Calculated properties

Compound	Symmetry	System	Method	Result	lab value
Bi₄OTe₃IF₃	R3̄m, no. 166	-	HSE	theoretical band gap 1.80 eV	-
Hf₃TiN(111̄)	C2/m, no. 12	-	r²SCAN	surface energy 1.91 J/m²	-
manganese(II) oxide	Pca2₁, no. 29	transition: Néel	HSE06 fit to orders	mean-field Néel temperature by the fit to orders in HSE06 405 K; Curie-Weiss temperature by the fit to orders in HSE06 -968 K; magnon bandwidth by the fit to orders in HSE06 62 meV; magnon speed by the fit to orders in HSE06 15.9 km/s	MnO (fcc, Fm-3m): Curie-Weiss temperature = -610 K
CaAl₂SiC₃	Pnma, no. 62	-	diffusion Monte Carlo on cohesion (with LDA's fixed nodes, against r2SCAN)	correction by diffusion Monte Carlo to the cohesive energy -0.10 eV per atom	-